Calculated properties

Within LDA, ZnGeN2 (R3m) (+2% uniaxial strain along [0001]) is found to have a calculated band gap of 0.00 eV. In experiments on unstrained ZnGeN2 (Pna21), the band gap is 3.3 eV (approximate value).

Within r2SCAN, orthorhombic O4RuV (Cmmm) (remark: doubtful: it includes the strain energy of another functional's geometry) is found to have a formation energy of -1.88 eV per atom.

Within r2SCAN, L12 Fe3Ge (remark: without LO-TO splitting) is found to have a highest zone-center phonon of 297 cm⁻¹.

tetragonal tin dioxide (I4/m) (-1.6% uniaxial strain along [001]) was studied in PBE, where its lattice constant a equals 10.87 Å, its lattice constant c equals 3.182 Å, its density equals 5.327 g/cm³, its mean distance to the nearest neighbour equals 2.085 Å, its shortest distance from Sn to its first shell of neighbours equals 2.082 Å and its longest distance from Sn to its first shell of neighbours equals 2.155 Å. Experimentally, unstrained SnO2 (P42/mnm) has a density of 6.95 g/cm³ (298 K).